Calculated properties

1. monoclinic Hf2PtNiSi2 (P21/m): SevenNet-l3i5 (machine-learned potential) shear modulus (Hill average) 59.04 GPa, Young's modulus (Hill average) 159.6 GPa